Calculations on Rb2ClF in P4/mmm with SevenNet-0 (machine-learned potential) (remark: doubtful: the cell and its end members may not have kept one structure) yield an energy of mixing from RbF and RbCl in the Fm-3m structure of 85.22 meV/atom.
With r2SCAN+D4, we obtain for a neutral phosphorus-site vacancy (site 2 of 2) in Al4 As1 P3 in Amm2, #38 (32-site supercell) a net spin moment of the cell of 1 μB and a largest spin moment on one atom of 0.079 μB.